Compound & Space group & System & Theory & Remark & Result \\
\hline
Ba2 O3 Zn1 & Pnma, no. 62 & in the unit cell of Sr$_2$ZnO$_3$ & rigid-ion Morse (force field) & without LO-TO splitting & maximum zone-center phonon frequency (no LO-TO splitting) 656 cm⁻¹ \\
SiSe$_2$ (silicon diselenide) & Ibam, no. 72 & at a pressure of 8 GPa & HSE06+D3 & - & maximum first-shell Se–neighbour separation r$_{max}$ 2.246 angstrom; volumetric change -28.31 % \\